Computed values

binary-encounter-Bethe (BEB) theory on G0W0 levels//ωB97X-D3(BJ) predicts that gaseous SiCl3(OiPr) (name: trichloro(isopropoxy)silane) (remark: not checked against measurements) has an electron energy at the peak of the ionization cross section of 74 eV.